Calculated properties

- Ca$_{3}$ReO$_{6}$ (P2$_{1}$/c, #14): r²SCAN largest local spin moment inside an integration sphere 0.41 μB, energy difference E$_{non}$-AM − E$_{AM}$ between the most stable non-altermagnetic and altermagnetic orders -15 meV per magnetic atom
- PbZrO$_{3}$ (I4/mcm, #140): r²SCAN electron eff. mass (ab plane) 0.29 mₑ, electron effective mass m$_{e}$* along the c direction 0.51 mₑ
- trigonal CeH2Cl (P-3m1): r²SCAN+rVV10 V/N 16.6 Å³/atom
- RbLaIn$_{2}$Cl$_{6}$ (R3, #146): r²SCAN+rVV10 E above hull 94 meV/atom, cohesive energy 3.76 eV per atom, density 3.38 g/cm³
- VW$_{4}$Mo (P-3m1, #164): r²SCAN bulk resistivity times mean free path along the axis where the product is largest 10.2 ×10⁻¹⁶ Ω m²
- ZrVMo$_{14}$ (Cmmm, #65): r²SCAN width of the energy range where the principal components of Re ε differ in sign 0.00 eV, mean ε2 over 800–2500 nm (interband only, no Drude term) 36
- VCrP$_{4}$ (Cm, #8): r²SCAN V/N 13.1 Å³/atom
- SrMg3Ni (Pm-3m): r²SCAN Drude plasma frequency 4.05 eV, √⟨v_F²⟩ 5.64 ×10⁵ m/s, electrical resistivity times electron MFP 18.0 ×10⁻¹⁶ Ω m²